First-principles data

Q: What does r²SCAN on r²SCAN+rVV10 geometries give for a surface Ru atom (bonded to 6 Al and 4 Ru, and to N of the adsorbate; 0.2 Å above the adsorbate-free surface's top heavy atom; one of 2 alike) beside intact adsorbed NH2 on clean RuAl(110) (adsorbed at a surface density of 1.00 × 10¹⁴ per cm²)?
A: The ground-state QTAIM charge of Ru is -1.30 e and the Bader charge of Ru with the core hole (hole charge included) is -1.22 e.

Task: estimate the r²SCAN on r²SCAN+rVV10 geometries result for a surface Ru atom (bonded to 2 H and 9 Ru; level with the adsorbate-free surface's top heavy atom) beside reacted ClF3 (split into ClF2 (on Ru) and F (on Ru)) on Ru(0001)-(1×1)-H with H in all fcc hollows (adsorbed at a surface density of 0.99 × 10¹⁴ per cm²) (remark: other products may be lower).
Answer: ground-state QTAIM charge of Ru 0.17 e and Bader charge of Ru with the core hole (hole charge included) -0.15 e